Computed values

Mg2NiF6 (space group P42/mnm); r2SCAN+U; one-dimensional r.m.s. amplitude of vibration of magnesium atoms at 0 K 0.050 Å; one-dimensional r.m.s. amplitude of vibration of nickel atoms at 0 K 0.039 Å; one-dimensional r.m.s. amplitude of vibration of fluorine atoms at 0 K 0.059 Å